First-principles data

Calculations on stannite copper zinc germanium sulfide with r²SCAN+D3(BJ)-ATM yield a formation energy of -0.6 eV/atom.

With DFT (r2SCAN), we obtain for Zr5W [C2/m] a density of states within about 0.2 eV of the Fermi level of 1.249 states/eV per atom.

With DFT-PBEsol, we obtain for TaW5 [Cmmm] (at 1.5 GPa) a density of states within about 0.2 eV of the Fermi level of 0.377 states/eV per atom.

Calculations on A15 niobium-germanium (+3% [001] uniaxial strain, lateral dimensions fixed) with OFR2 (remark: doubtful) yield an energy relative to the unstrained cell of 8.182 meV/atom.

With LDA+SOC, we obtain for L12 Ni3Ge a mean Fermi velocity of 1.411 10⁵ m/s.

With DFT-PBEsol, we obtain for BaSrAuP [F-43m] (remark: doubtful) a static dielectric constant of 39.

Calculations on NaTlSe2 [R-3m] with PET-OMat-S (machine-learned potential) yield a shear modulus (Hill average) of 11.30 GPa, a Young's modulus (Hill average) of 30.34 GPa, an elastic constant C11 of 49.63 GPa, an elastic constant C12 of 36.62 GPa, an elastic constant C13 of 18.56 GPa and an elastic constant C33 of 46.42 GPa.

With r²SCAN-L, we obtain for ordered CaGa1.5Al0.5 [Cm] a density of states within about 0.2 eV of the Fermi level of 0.325 states/eV per atom.

With DFT (r2SCAN), we obtain for Cs2AgBr [P4/mmm] a formation energy of -1.0 eV/atom.

Calculations on La2MnFeO6 [R-3] with hybrid DFT (HSE06) yield a formation energy of -2.7 eV/atom.

With DFT (r2SCAN), we obtain for cadmium selenide (CdSe) [R3m] a lattice constant a of 4.339 Å, a lattice constant c of 31.86 Å, a density of 5.506 g/cm³ and a mean distance to the nearest neighbour of 2.656 Å. In the lab, CdSe (P63mc) shows a density of 5.66 g/cm³.

Calculations on HfSeH2 [R3m] ((0001)-plane biaxial strain: -2.25%) with DFT-PBEsol yield an energy relative to the unstrained cell of 11.58 meV/atom and a mean in-plane stress, positive in tension of -7.385 GPa.

Calculations on Sc2SbBi [P63/mmc] ((0001) biaxial strain, ε∥ = +1.5%, ε⊥ = 0) with hybrid DFT (HSE06) yield a density of states within about 0.2 eV of the Fermi level of 0.139 states/eV per atom, an energy relative to the unstrained cell of 5.450 meV/atom and a mean in-plane stress, positive in tension of 2.122 GPa.

With WC, we obtain for TiRhP [P-62m] a density of states within about 0.2 eV of the Fermi level of 0.572 states/eV per atom.

With DFT-PBEsol, we obtain for NaBaYWO6 [F-43m] a formation energy of -2.8 eV/atom.

With rev-vdW-DF2, we obtain for aluminum monotelluride (AlTe) [R3m] a volume of 31 Å³/atom.

With DFT (r2SCAN), we obtain for CaCu2SiS4 [I-42m] (under uniaxial strain of +0.8% in the [100] direction) a static dielectric constant of 10.

Calculations on Ga5P2As2Sb [I-4m2] with DFT-PBEsol (remark: without LO-TO splitting) yield a highest zone-center phonon of 350 cm-1.

With DFT-PBEsol, we obtain for γ-potassium nitrate ((10-10)-plane biaxial strain: +0.5%) (remark: without LO-TO splitting) a highest zone-center phonon of 1380 cm-1.

Calculations on Ga3NPSb [P3m1] (+2.25% shear strain between [0001] and [11-20]) with PET-OMat-S (machine-learned potential) yield an energy relative to the unstrained cell of 0.906 meV/atom and a shear stress of 0.646 GPa.

With rSCAN, we obtain for V2Tl [I4/mmm] (at the lattice parameters of Nb2Tl) a density of states within about 0.2 eV of the Fermi level of 0.878 states/eV per atom and a mean Fermi velocity of 3.065 10⁵ m/s.

With DFT (LDA), we obtain for MgCN2 [P63/mmc] a calculated band gap of 3.5 eV.

With MACE-MPA-0 (machine-learned potential), we obtain for Co2NiSi3P6 [C2] a volume of 16 Å³/atom.

Calculations on CaPt2SiGe [I4mm] with hybrid DFT (HSE06) yield a calculated band gap of 0.0 eV.